Computed values

HfZr3SiN2 [C2] | PBEsol | calculated band gap: 0.0 eV
titanium monoselenide [P-6m2] | OFR2 | density of states within about 0.4 eV of the Fermi level: 0.362 states/eV per atom
BaMg3 [Fm-3m], (110) surface, 16.5 Å film | PBEsol | surface energy: 0.6 J/m²
Rh4CuAl3 [Pmmm] | optB86b-vdW | density of states within about 0.4 eV of the Fermi level: 0.407 states/eV per atom